Relaxed structures from a DFT study of Te on Sb's site at the Al core of the 30° Shockley partial in AlSb (F-43m)

They can include metastable forms and reference structures, such as a clean host or a free molecule. Learned potentials proposed many of the starting structures, and made any amorphous part.

The defect in the dipole's cell (Al288Sb287Te, net moment 1 μB), relaxed in r2SCAN:
576
Lattice="23.3494 -21.4254 1.0394 22.1577 21.4254 -0.9375 0 0 17.4789" pbc="T T T"
Sb 13.611 10.246 -0.401
Al 16.153 11.128 -0.264
Al 31.292 11.153 -0.325
Sb 18.729 6.682 -0.214
Sb 26.307 6.673 -0.179
Al 21.256 7.564 -0.177
Al 28.816 7.566 -0.233
Sb 21.23 10.238 -0.19
Sb 28.79 10.235 -0.239
Al 23.754 11.127 -0.183
Sb 16.182 13.811 -0.234
Al 18.722 14.694 -0.154
Al 26.279 14.697 -0.174
Al 18.795 4.008 -0.144
Al 26.38 4.002 -0.119
Sb 23.759 13.802 -0.143
Sb 18.789 17.372 -0.06
Sb 26.31 17.371 -0.089
Al 16.547 0.447 0.036
Al 24.004 0.435 0.036
Al 21.328 18.28 -0.032
Sb 14.083 -0.478 0.098
Al 14.126 -3.156 0.287
Al 29.27 -3.121 0.254
Sb 31.912 -7.562 0.421
Sb 34.466 -3.912 0.42
Al 11.686 -6.839 0.501
Al 34.444 -6.62 0.524
Sb 11.692 -4.212 0.507
Sb 9.139 -7.621 0.648
Al 6.66 -3.136 0.785
Al 37.027 -3.076 0.915
Sb 6.73 -0.448 0.969
Al 4.271 0.476 1.056
Sb 44.882 -0.463 1.174
Al 42.389 0.446 1.24
Sb 4.609 3.138 1.326
Sb 37.194 -0.415 1.379
Al 7.183 4.001 1.405
Sb 7.239 6.685 1.499
Al 37.586 4.095 1.629
Sb 37.626 6.749 1.665
Al 9.791 7.542 1.697
Sb 12.435 3.066 1.821
Sb 35.087 3.245 1.813
Al 32.578 7.629 1.817
Sb 32.57 10.285 1.832
Al 12.343 11.167 1.759
Al 14.962 3.996 1.947
Sb 14.91 6.677 1.865
Sb 30.09 6.684 1.939
Sb 17.429 10.245 1.934
Al 30.152 4.011 2.012
Sb 22.526 6.673 2.016
Al 17.444 7.565 1.957
Al 25.044 7.561 2.008
Sb 25.013 10.233 1.998
Al 19.962 11.128 1.993
Al 27.53 11.122 1.956
Sb 19.979 13.806 2.033
Sb 27.525 13.791 1.993
Sb 10.407 -0.662 2.081
Sb 32.739 -0.459 2.125
Sb 20.077 3.114 2.063
Sb 27.652 3.107 2.066
Al 22.596 4 2.078
Al 22.508 14.699 2.053
Sb 22.561 17.375 2.146
Al 25.086 18.284 2.122
Sb 25.303 -0.459 2.217
Al 12.793 0.43 2.241
Al 20.241 0.445 2.231
Al 27.81 0.435 2.182
Sb 17.74 -0.451 2.27
Sb 20.388 -18.298 2.394
Al 22.915 -17.39 2.359
Sb 22.991 -14.715 2.443
Al 22.993 -6.687 2.447
Sb 22.93 -4.014 2.372
Al 17.875 -3.123 2.394
Al 25.45 -3.13 2.379
Al 17.981 -13.796 2.509
Al 25.522 -13.824 2.454
Sb 17.981 -11.129 2.533
Sb 25.547 -11.146 2.483
Al 28.081 -10.263 2.532
Al 20.499 -10.244 2.484
Sb 20.473 -7.573 2.463
Sb 28.072 -7.584 2.5
Al 15.423 -6.7 2.542
Sb 15.375 -4.028 2.482
Sb 30.562 -4.015 2.481
Al 33.088 -3.087 2.535
Al 30.605 -6.694 2.581
Al 10.401 -3.256 2.645
Al 35.054 0.702 2.624
Sb 33.166 -11.183 2.687
Al 12.939 -10.284 2.673
Sb 12.927 -7.628 2.701
Sb 35.716 -7.559 2.74
Al 7.878 -6.745 2.851
Sb 7.889 -4.086 2.922
Al 38.265 -6.707 2.981
Sb 38.325 -4.027 3.075
Al 8.18 0.438 3.086
Al 40.888 -3.148 3.174
Sb 3.069 -0.458 3.24
Al 0.581 0.457 3.303
Sb 41.147 -0.477 3.407
Al 38.655 0.395 3.514
Sb 8.495 3.081 3.581
Sb 38.803 3.097 3.755
Al 11.075 3.907 3.939
Sb 11.073 6.614 3.912
Al 36.367 7.623 3.867
Al 33.859 4.183 4.005
Sb 33.831 6.82 3.997
Al 13.607 7.549 4.025
Sb 13.612 10.246 3.969
Al 31.308 11.147 4.041
Al 28.828 7.574 4.131
Sb 28.798 10.243 4.129
Al 16.151 11.133 4.108
Sb 16.174 13.818 4.141
Sb 16.26 3.109 4.171
Sb 31.423 3.105 4.175
Al 18.79 4 4.23
Al 26.384 4.001 4.247
Sb 18.725 6.676 4.157
Sb 26.318 6.674 4.188
Al 21.253 7.561 4.194
Sb 21.231 10.237 4.179
Al 23.756 11.129 4.187
Sb 23.767 13.805 4.226
Al 18.715 14.697 4.221
Al 26.289 14.701 4.195
Al 31.514 0.408 4.331
Sb 23.875 3.109 4.272
Sb 18.773 17.374 4.323
Sb 26.339 17.378 4.278
Al 21.311 18.28 4.345
Sb 21.535 -0.453 4.41
Sb 29.018 -0.463 4.41
Al 16.431 0.442 4.428
Al 24.037 0.438 4.393
Sb 24.158 -18.29 4.539
Al 21.658 -3.124 4.547
Sb 13.919 -0.469 4.521
Al 19.146 -17.396 4.601
Al 26.701 -17.389 4.556
Sb 26.78 -14.711 4.642
Al 21.736 -13.82 4.636
Sb 24.26 -7.58 4.641
Al 19.21 -6.687 4.649
Sb 19.149 -4.016 4.578
Sb 26.73 -4.025 4.587
Al 29.253 -3.127 4.63
Sb 19.217 -14.718 4.675
Al 29.324 -13.83 4.712
Sb 21.753 -11.144 4.666
Sb 29.359 -11.145 4.73
Al 24.278 -10.256 4.664
Al 16.723 -10.246 4.729
Sb 16.698 -7.579 4.714
Al 26.788 -6.699 4.671
Al 14.101 -3.139 4.661
Sb 14.216 -11.152 4.828
Al 31.9 -10.258 4.848
Sb 31.916 -7.561 4.79
Sb 34.482 -3.911 4.781
Al 11.643 -6.707 4.877
Al 34.45 -6.62 4.89
Sb 11.605 -4.028 4.887
Sb 9.138 -7.616 5.016
Al 6.706 -3.149 5.151
Al 35.111 0.716 5.24
Al 37.064 -3.105 5.261
Sb 6.918 -0.466 5.282
Al 4.409 0.453 5.394
Sb 44.819 -0.462 5.57
Al 42.324 0.448 5.645
Sb 37.422 -0.476 5.721
Sb 4.629 3.127 5.687
Al 7.194 3.996 5.758
Sb 7.246 6.682 5.858
Al 37.605 4.088 5.953
Sb 37.633 6.746 6.023
Sb 35.116 3.236 6.129
Al 9.796 7.542 6.062
Al 12.343 11.168 6.129
Sb 12.403 3.048 6.202
Sb 14.9 6.663 6.237
Al 32.576 7.637 6.207
Sb 32.568 10.291 6.217
Al 14.943 3.976 6.323
Al 30.142 4.014 6.339
Sb 30.088 6.687 6.308
Al 17.437 7.557 6.327
Sb 17.427 10.237 6.302
Al 27.531 11.117 6.326
Sb 20.084 3.115 6.431
Sb 27.644 3.108 6.438
Al 22.604 4 6.448
Sb 22.53 6.673 6.384
Al 25.048 7.559 6.374
Sb 25.014 10.231 6.367
Al 19.961 11.123 6.361
Sb 19.982 13.8 6.399
Sb 27.522 13.785 6.367
Al 22.51 14.698 6.419
Sb 32.957 -0.395 6.471
Sb 22.568 17.374 6.507
Al 25.094 18.287 6.481
Sb 17.766 -0.455 6.591
Sb 25.272 -0.463 6.606
Al 20.261 0.446 6.574
Al 27.768 0.436 6.579
Al 22.91 -17.39 6.736
Sb 22.925 -4.016 6.747
Al 12.644 0.413 6.721
Sb 20.383 -18.297 6.772
Sb 22.988 -14.713 6.814
Al 25.518 -13.817 6.826
Sb 20.471 -7.573 6.838
Al 22.99 -6.689 6.82
Sb 15.378 -4.032 6.834
Sb 30.588 -3.992 6.843
Al 17.878 -3.125 6.753
Al 25.444 -3.132 6.752
Al 17.983 -13.795 6.872
Sb 17.982 -11.128 6.905
Sb 25.549 -11.14 6.852
Al 28.084 -10.255 6.903
Al 20.499 -10.244 6.855
Sb 28.082 -7.574 6.869
Al 15.428 -6.702 6.901
Al 30.617 -6.677 6.948
Al 33.118 -3.047 6.887
Al 12.938 -10.285 7.015
Sb 12.929 -7.63 7.014
Sb 33.167 -11.184 7.056
Sb 35.711 -7.557 7.113
Al 7.875 -6.756 7.226
Al 10.383 -3.255 7.163
Sb 7.874 -4.098 7.319
Al 38.258 -6.702 7.362
Sb 38.305 -4.018 7.469
Al 40.865 -3.138 7.555
Sb 3.108 -0.454 7.554
Al 0.617 0.457 7.632
Al 8.023 0.467 7.566
Sb 10.394 -0.655 7.712
Sb 41.051 -0.459 7.825
Al 38.552 0.473 7.962
Sb 8.463 3.103 7.963
Sb 38.787 3.148 8.13
Al 36.366 7.622 8.221
Al 11.059 3.912 8.318
Al 33.855 4.07 8.333
Sb 11.066 6.617 8.285
Sb 13.611 10.246 8.338
Sb 33.855 6.736 8.353
Al 13.603 7.549 8.395
Al 31.296 11.147 8.414
Sb 16.274 3.109 8.538
Sb 31.389 3.134 8.531
Sb 18.729 6.682 8.525
Al 28.823 7.562 8.501
Sb 21.231 10.238 8.549
Sb 28.793 10.231 8.501
Al 16.152 11.128 8.476
Sb 16.182 13.812 8.506
Al 31.6 0.47 8.609
Sb 23.876 3.107 8.647
Al 18.796 4.008 8.596
Al 26.387 4.001 8.621
Sb 26.311 6.672 8.561
Al 21.257 7.564 8.562
Al 23.755 11.127 8.556
Sb 23.76 13.802 8.597
Al 18.722 14.695 8.585
Al 26.279 14.697 8.565
Sb 29.096 -0.453 8.743
Sb 18.789 17.372 8.679
Sb 26.311 17.371 8.65
Al 21.328 18.281 8.708
Sb 14.083 -0.478 8.837
Sb 21.499 -0.452 8.791
Al 16.547 0.447 8.776
Al 24.005 0.435 8.775
Sb 24.169 -18.29 8.904
Al 26.711 -17.391 8.917
Al 21.648 -3.123 8.918
Al 19.148 -17.389 8.976
Sb 19.216 -14.712 9.044
Sb 26.784 -14.713 9.005
Al 21.737 -13.818 9.007
Sb 21.757 -11.142 9.035
Al 24.282 -10.253 9.035
Sb 24.267 -7.577 9.01
Al 19.199 -6.686 9.02
Al 26.795 -6.693 9.038
Sb 19.136 -4.014 8.95
Sb 26.74 -4.016 8.954
Al 14.126 -3.156 9.027
Al 29.267 -3.121 8.99
Al 29.329 -13.839 9.078
Sb 29.36 -11.152 9.098
Al 16.713 -10.248 9.097
Sb 16.685 -7.579 9.087
Sb 14.198 -11.14 9.195
Al 31.899 -10.26 9.216
Sb 31.911 -7.563 9.16
Al 11.686 -6.839 9.24
Sb 11.692 -4.212 9.247
Sb 34.462 -3.913 9.153
Al 34.443 -6.62 9.262
Sb 9.141 -7.626 9.389
Al 6.66 -3.136 9.524
Al 37.021 -3.076 9.65
Sb 6.73 -0.448 9.709
Al 4.272 0.476 9.795
Sb 44.882 -0.463 9.915
Al 42.39 0.447 9.975
Sb 37.196 -0.41 10.111
Sb 4.61 3.139 10.066
Al 7.183 4.001 10.145
Sb 7.239 6.685 10.238
Al 37.591 4.096 10.342
Sb 37.627 6.75 10.389
Al 9.792 7.543 10.437
Sb 35.083 3.264 10.534
Al 32.583 7.622 10.542
Al 12.344 11.167 10.499
Sb 12.435 3.066 10.56
Sb 14.91 6.677 10.604
Sb 32.572 10.279 10.576
Al 14.961 3.996 10.686
Al 30.16 4.011 10.738
Sb 30.093 6.683 10.68
Al 17.444 7.565 10.696
Al 25.044 7.561 10.745
Sb 17.429 10.244 10.674
Sb 25.013 10.233 10.737
Al 19.962 11.128 10.732
Al 27.53 11.122 10.693
Sb 27.525 13.791 10.732
Sb 10.408 -0.662 10.821
Sb 20.077 3.114 10.802
Sb 27.659 3.108 10.811
Al 22.597 4 10.817
Sb 22.526 6.673 10.755
Sb 19.98 13.806 10.772
Al 22.508 14.699 10.792
Sb 32.736 -0.459 10.855
Al 27.811 0.435 10.916
Sb 22.561 17.375 10.885
Al 25.087 18.284 10.861
Sb 17.74 -0.451 11.009
Sb 25.304 -0.459 10.957
Al 12.793 0.43 10.98
Al 20.241 0.445 10.971
Sb 20.393 -18.297 11.138
Al 22.918 -17.39 11.104
Sb 22.93 -4.014 11.112
Al 17.875 -3.123 11.134
Al 25.451 -3.129 11.118
Sb 22.992 -14.714 11.182
Al 17.982 -13.796 11.241
Al 25.523 -13.823 11.194
Sb 25.547 -11.146 11.222
Al 20.499 -10.244 11.222
Sb 20.474 -7.573 11.202
Sb 28.073 -7.584 11.239
Al 22.994 -6.687 11.186
Sb 15.375 -4.029 11.221
Sb 30.562 -4.013 11.218
Sb 17.981 -11.129 11.27
Al 28.081 -10.263 11.271
Al 15.423 -6.7 11.281
Al 30.605 -6.693 11.32
Al 33.089 -3.088 11.269
Al 35.047 0.725 11.312
Sb 33.166 -11.182 11.427
Al 12.939 -10.284 11.407
Sb 12.927 -7.629 11.44
Al 10.401 -3.256 11.385
Sb 35.716 -7.557 11.479
Al 7.878 -6.745 11.588
Al 38.265 -6.704 11.721
Sb 7.89 -4.086 11.661
Sb 38.323 -4.02 11.812
Al 8.181 0.438 11.825
Al 40.889 -3.15 11.912
Sb 3.07 -0.459 11.979
Al 0.582 0.457 12.042
Sb 41.15 -0.478 12.145
Al 38.656 0.385 12.246
Sb 8.496 3.081 12.32
Sb 38.797 3.091 12.476
Al 36.376 7.626 12.587
Al 11.075 3.908 12.678
Al 33.822 4.203 12.672
Sb 11.074 6.614 12.651
Sb 33.836 6.83 12.748
Sb 13.612 10.247 12.709
Al 13.608 7.549 12.764
Al 16.151 11.133 12.847
Al 31.306 11.149 12.777
Sb 16.259 3.109 12.91
Sb 31.42 3.097 12.926
Sb 18.724 6.676 12.896
Sb 26.315 6.674 12.927
Al 21.253 7.561 12.932
Al 28.824 7.577 12.865
Sb 21.231 10.237 12.918
Sb 28.796 10.245 12.868
Al 23.755 11.129 12.925
Sb 16.174 13.819 12.879
Al 26.289 14.701 12.933
Sb 23.874 3.108 13.011
Al 18.789 4 12.968
Al 26.381 4.002 12.984
Sb 23.767 13.805 12.965
Al 18.716 14.696 12.96
Sb 26.339 17.378 13.017
Sb 29.015 -0.463 13.148
Al 24.036 0.438 13.131
Al 31.513 0.396 13.065
Sb 18.774 17.374 13.062
Al 21.312 18.28 13.084
Sb 21.534 -0.453 13.15
Al 16.431 0.442 13.168
Sb 24.162 -18.29 13.281
Al 19.15 -17.394 13.342
Al 26.704 -17.388 13.297
Sb 19.149 -4.017 13.318
Sb 26.731 -4.024 13.327
Al 21.658 -3.124 13.286
Sb 13.918 -0.469 13.261
Sb 19.215 -14.717 13.411
Sb 26.781 -14.711 13.382
Al 21.738 -13.82 13.375
Sb 21.752 -11.144 13.405
Al 24.278 -10.255 13.404
Sb 24.261 -7.58 13.381
Al 19.21 -6.688 13.388
Al 26.789 -6.699 13.41
Al 14.1 -3.139 13.4
Al 29.255 -3.127 13.369
Al 29.325 -13.829 13.452
Sb 29.36 -11.144 13.469
Al 16.724 -10.247 13.465
Sb 16.698 -7.58 13.454
Sb 31.916 -7.559 13.529
Sb 34.481 -3.91 13.52
Sb 14.215 -11.15 13.566
Al 31.901 -10.257 13.588
Al 11.642 -6.707 13.615
Al 34.451 -6.622 13.63
Sb 11.605 -4.028 13.626
Sb 9.137 -7.614 13.756
Al 6.706 -3.148 13.889
Al 35.102 0.652 13.924
Al 37.06 -3.107 14.001
Sb 6.919 -0.466 14.022
Al 4.41 0.454 14.134
Sb 44.819 -0.462 14.309
Al 42.324 0.447 14.384
Sb 4.632 3.127 14.427
Sb 37.429 -0.467 14.466
Al 7.196 3.997 14.498
Sb 7.247 6.682 14.598
Al 37.681 4.106 14.688
Sb 37.619 6.753 14.762
Al 9.796 7.542 14.802
Sb 12.403 3.048 14.942
Te 35.112 3.255 14.862
Al 32.561 7.647 14.946
Al 12.343 11.168 14.868
Sb 14.9 6.662 14.977
Sb 30.078 6.693 15.048
Sb 17.427 10.237 15.04
Sb 32.566 10.298 14.956
Al 14.943 3.976 15.062
Al 30.131 4.024 15.079
Sb 22.528 6.673 15.123
Al 17.437 7.557 15.066
Al 25.045 7.56 15.112
Sb 25.012 10.232 15.106
Al 19.961 11.123 15.1
Al 27.528 11.119 15.065
Sb 19.983 13.8 15.138
Sb 27.521 13.787 15.107
Sb 32.955 -0.383 15.216
Sb 20.082 3.115 15.17
Sb 27.639 3.108 15.176
Al 22.6 4 15.186
Al 22.511 14.698 15.158
Sb 22.569 17.374 15.246
Al 25.094 18.287 15.22
Sb 17.765 -0.455 15.33
Sb 25.271 -0.463 15.346
Al 20.261 0.446 15.314
Al 27.767 0.435 15.319
Sb 20.382 -18.298 15.512
Al 22.911 -17.389 15.476
Sb 22.925 -4.018 15.486
Al 17.877 -3.126 15.492
Al 25.444 -3.133 15.492
Al 12.645 0.413 15.46
Sb 22.988 -14.712 15.554
Al 17.987 -13.802 15.611
Al 25.519 -13.816 15.566
Sb 17.977 -11.134 15.644
Sb 25.55 -11.138 15.592
Al 28.086 -10.252 15.643
Al 20.497 -10.248 15.594
Sb 20.469 -7.576 15.577
Sb 28.086 -7.57 15.609
Al 15.428 -6.703 15.641
Al 22.989 -6.691 15.559
Sb 15.378 -4.033 15.573
Sb 30.595 -3.983 15.584
Al 33.131 -3.046 15.633
Al 30.622 -6.671 15.688
Sb 33.167 -11.184 15.796
Al 12.939 -10.285 15.754
Sb 12.929 -7.631 15.753
Sb 35.712 -7.557 15.853
Al 10.383 -3.255 15.902
Al 7.874 -6.753 15.964
Al 38.258 -6.701 16.1
Sb 7.873 -4.096 16.058
Sb 38.304 -4.016 16.208
Al 40.867 -3.14 16.295
Sb 3.109 -0.454 16.294
Al 8.023 0.467 16.305
Al 0.617 0.457 16.372
Sb 10.394 -0.655 16.452
Sb 41.053 -0.46 16.564
Al 38.552 0.462 16.722
Sb 8.464 3.103 16.703
Sb 38.772 3.14 16.885
Sb 11.066 6.617 17.024
Al 36.376 7.627 16.98
Al 11.059 3.912 17.057
Sb 33.857 6.759 17.087
Al 13.603 7.549 17.134
Al 33.816 4.11 17.174
Sb 16.273 3.109 17.277
Sb 31.374 3.128 17.265
Al 31.6 0.464 17.37
Sb 23.871 3.107 17.384
Sb 21.498 -0.453 17.53
Sb 29.094 -0.453 17.482
Sb 24.17 -18.291 17.643
Al 19.144 -17.388 17.711
Al 26.712 -17.39 17.655
Sb 26.785 -14.713 17.744
Al 21.736 -13.819 17.747
Sb 24.267 -7.577 17.749
Sb 19.136 -4.014 17.69
Sb 26.742 -4.015 17.693
Al 21.647 -3.124 17.658
Sb 19.212 -14.713 17.787
Al 29.33 -13.838 17.817
Sb 29.361 -11.151 17.837
Sb 21.755 -11.143 17.775
Al 24.281 -10.253 17.774
Al 16.715 -10.248 17.839
Sb 16.685 -7.579 17.826
Al 19.199 -6.686 17.76
Al 26.795 -6.692 17.778
Sb 14.198 -11.137 17.936
Al 31.9 -10.26 17.955
